Formula, Space group, System, Functional, Remark, Result
ScZrTe2, P-3m1, -, r²SCAN+rVV10, -, density 6.65 g/cm³; cohesive energy 4.93 eV/atom; states at Fermi level 0.832 per eV per atom
Li3Pt2Sb2, P-4m2, -, r2SCAN, -, density 9.00 g/cm³; cohesive energy 3.74 eV/atom; states at Fermi level 0.40 per eV per atom
BaTeO2F4, No. 8, -, r2SCAN, -, formation energy -2.49 eV/atom
RbZr3C2O2, P63/mmc, "wavelength: 633, thickness: 10", r2SCAN, -, least plasma energy over polarisations 0.31 eV; width of the clear window above the lowest plasmon 0.08 eV; reflectance at 633 nm 38 %; plasmonic quality −ε1/ε2 at 633 nm 0.00; lightness L* 63; redness a* 8
Pa3Ir, No. 121, no spin, r2SCAN, -, volume 23.0 Å³/atom
TiP2, No. 62, -, PBEsol, -, formation energy -0.96 eV/atom
SnGe4Te5, No. 160, "temperature: 600, bands: hse06", "Boltzmann transport with scattering in proportion to the density of states (r²SCAN's bands fitted to HSE06's, with spin-orbit coupling)", -, "Seebeck coefficient without doping at 600 K, with scattering in proportion to the density of states -168 μV/K"
AgAuBr2, Pccm, -, HSE06 with spin-orbit coupling, -, excess of the least direct gap over the band gap by HSE06 with spin-orbit coupling 0.50 eV; narrowing of HSE06's band gap by spin-orbit coupling 0.06 eV
CaIr3B2, P6/mmm, -, r2SCAN, -, volume 13.3 Å³/atom
CoU2S5, No. 15, -, r2SCAN, -, density 7.31 g/cm³; energy above competing phases 31 meV/atom; cohesive energy 5.27 eV/atom; states at Fermi level 0.17 per eV per atom
LaPd2SiP, I4mm, -, isotropic Eliashberg theory in PBEsol, -, superconducting temperature by isotropic Eliashberg theory 0.1 K
La2GeI2, P-3m1, -, HSE06 with spin-orbit coupling, -, valley splitting of the valence edge in HSE06 0.000 meV
ThRh3B2, No. 191, -, r2SCAN, the magnetic order is undecided, magnetic moment 0.04 μB/atom
NaLi3Sr4As4, No. 186, -, r²SCAN+rVV10, -, magnetic moment 0.00 μB/atom
SnP2Se6, No. 43, -, r2SCAN, -, electronic permittivity 6.39
Zn(OH)I, No. 9, -, r²SCAN+rVV10, -, volume 21.5 Å³/atom
ScPtGe, No. 62, -, r2SCAN, -, density 9.97 g/cm³; energy above competing phases -90 meV/atom; cohesive energy 5.68 eV/atom; states at Fermi level 0.37 per eV per atom
Ba2CaP2, No. 72, -, r2SCAN, -, density 3.72 g/cm³; energy above competing phases 23 meV/atom; cohesive energy 3.86 eV/atom
LaPd2Si2, No. 139, -, PBEsol, -, phonon-limited resistivity at 300 K along the best direction 11.54 μΩ cm; ratio of the highest to the lowest resistivity by direction 2.36; phonon-limited resistivity at 77 K by Ziman's formula 3.31 μΩ cm; rise of the phonon-limited resistivity with temperature at 300 K 0.36 % per K; Drude lifetime of the electrons at 300 K 10.1 fs; plasma energy in PBEsol 5.08 eV
beta′-MgAg, -, -, "r²SCAN, from the optical spectrum", -, plasma energy of the free electrons 8.62 eV
Cu3In3Te4I4, P-4, -, HSE06, -, calculated band gap 1.52 eV
KLaMo2O6, No. 225, -, r2SCAN, -, formation energy -2.50 eV/atom
In5Cr3O12, I213, -, r²SCAN+U, -, density 6.46 g/cm³; energy above competing phases 62 meV/atom
Hg3I, I4/mmm, -, r²SCAN+rVV10, -, formation energy -0.07 eV/atom
K2PtCl4, No. 123, -, HSE06, -, calculated band gap 3.37 eV
γ-MgAgSb, -, -, r2SCAN, -, energy above competing phases 35 meV/atom
KTlO, No. 160, -, HSE06, -, calculated least direct gap 2.79 eV
Sr2Ca4In3N3, No. 63, -, r²SCAN+rVV10, -, calculated band gap 0.00 eV
CaNi3Zn2, P6/mmm, -, r2SCAN, -, resistivity at 300 K of a square wire 8 nm wide in r2SCAN 9.5 μΩ cm
CaTl4O2, No. 164, -, r2SCAN, -, magnetic moment 0.00 μB/atom
Li2BaGeO4, I-42m, -, r2SCAN, -, calculated least direct gap 4.64 eV
Li2HfN2, No. 164, -, r2SCAN, -, density 7.41 g/cm³; energy above competing phases -111 meV/atom; cohesive energy 5.18 eV/atom